| crystal | case | functional | E_form [eV] |
|---|---|---|---|
| pabstite (BaSnSi3O9) | neutral missing Si atom, μ_Si at the Si-rich limit | r2SCAN meta-GGA | 13.39 |